Simulation summary

Task: estimate the PET-OMat-S (machine-learned potential) result for Mg2Pd3Sn [P-3m1].
Answer: average volume per atom 16.9 Å^3/atom

Task: estimate the DFT-r2SCAN result for Sb4BNAs4 [I-4] (remark: without LO-TO splitting).
Answer: ω_max(Γ) 609 cm-1

Task: estimate the PET-OMat-S+D3(BJ) (machine-learned potential) result for Mg2SCl2 [R-3m].
Answer: lowest q = 0 optical phonon frequency ν_opt (minus sign if imaginary) 103.1 cm-1, lattice thermal conductivity at 300 K, averaged over x, y and z 6.471 W/m-K, κ_L (⊥ c, 300 K) 9.171 W/m-K, phonon thermal conductivity along the c-axis at 300 K 1.069 W/m-K and κ_l,avg (300 K, no isotope scattering) 6.612 W/m-K

Task: estimate the HSE06+D3(BJ) result for ZrTiTe4 [P2/m] (-2% uniaxial strain along [001]).
Answer: E_strained − E_unstrained 3.130 meV per atom and longitudinal stress in uniaxial tension (+) or compression (−) -1.912 GPa

Task: estimate the r2SCAN+rVV10 result for CsAuTe [Cmcm].
Answer: calculated band gap 1.92 eV

Task: estimate the DFT-HSE06 result for CaBiSe3 [C2/m] (remark: without LO-TO splitting).
Answer: ω_max(Γ) 234 cm-1

Q: What does DFT-r2SCAN give for Zr3N [P6322]?
A: The bulk resistivity at room temperature is 55.6 μΩ cm.

Q: What does DFT-r2SCAN give for ordered YSc0.5In0.5N2 [P4/mmm] (remark: doubtful: the gap is so narrow that the bands may be inverted)?
A: The conduction-band effective mass is 0.07 m_e.

Q: What does DFT-PBEsol give for RhNiCuGa [F-43m] (remark: without LO-TO splitting)?
A: The ω_max(Γ) is 244 cm-1.

Q: What does DFT-r2SCAN give for BeZn3Se4 [Pm] (biaxial ε_∥ = +1.6%, (010) plane)?
A: The a is 6.535 angstrom, the length of lattice vector b is 3.861 angstrom, the unit-cell parameter c is 6.893 angstrom, the volumetric mass density is 4.975 g/cc, the mean NN distance is 2.367 angstrom and the smallest first-neighbour distance of zinc is 2.430 angstrom.

Q: What does DFT-PBEsol give for LuSbSe [I4/mmm]?
A: The C44 is 30.48 GPa, the Hill-averaged Poisson ratio is 0.279, the isotropic aggregate V_P is 3.857 km/s, the v_t (polycrystal) is 2.134 km/s and the θ_D from elastic constants is 246.5 K.

Task: estimate the PET-OMat-S (machine-learned potential) result for SrCaPt2Zn [Imm2].
Answer: lowest q = 0 optical phonon frequency ν_opt (minus sign if imaginary) 78.52 cm-1

Task: estimate the DFT-PBEsol result for Ba2PI [R-3m].
Answer: E_f -1.53 eV/atom

Q: What does DFT-r2SCAN give for Cu2CdSnSe3Te [Cm] (under biaxial strain of -1.5% in the (010) plane, other dimensions fixed) (remark: doubtful: the gap is so narrow that the bands may be crossed or inverted)?
A: The calculated band gap is 0.05 eV.

Task: estimate the DFT-PBEsol result for La2CoGa [R3m].
Answer: average volume per atom 22.9 Å^3/atom

Q: What does PET-MAD-S 1.6 (machine-learned potential) give for SrAg [R-3m]?
A: The lowest q = 0 optical phonon frequency ν_opt (minus sign if imaginary) is 66.67 cm-1.

Task: estimate the rVV10 result for SiSSe [C2/m] (under 1 GPa pressure) (remark: without LO-TO splitting).
Answer: ω_max(Γ) 544 cm-1

Q: What does PET-OMat-S (machine-learned potential) give for Mg2AgZn2Hg [C2/m] (biaxial ε_∥ = +2.25%, (001) plane) (remark: without LO-TO splitting)?
A: The ω_max(Γ) is 231 cm-1.

Task: estimate the DFT-HSE06 result for ordered K0.5Na0.5MgBi [P4mm].
Answer: conduction-band effective mass 0.07 m_e

Task: estimate the r2SCAN+D4 result for ordered Al0.8Ga0.2N [Immm] (biaxial ε_∥ = -1.2%, (001) plane).
Answer: total (electronic + ionic) dielectric constant 19.3

Q: What does DFT-HSE06 give for CoGa2 [P4/mmm] (biaxial ε_∥ = -2%, (110) plane)?
A: The calculated band gap is 0.00 eV.

Task: estimate the BEEF-vdW result for GaAl3N3As [P3m1].
Answer: average volume per atom 13.6 Å^3/atom

Task: estimate the PET-MAD-S 1.6 (machine-learned potential) result for SrMgAl4 [P6/mmm].
Answer: G_Hill 27.84 GPa, VRH-averaged elastic modulus E 69.43 GPa, C11 93.79 GPa, C12 40.95 GPa, C13 18.78 GPa and C33 75.28 GPa

Task: estimate the DFT-PBEsol result for Mg2AuSn [P4/mmm].
Answer: calculated band gap 0.00 eV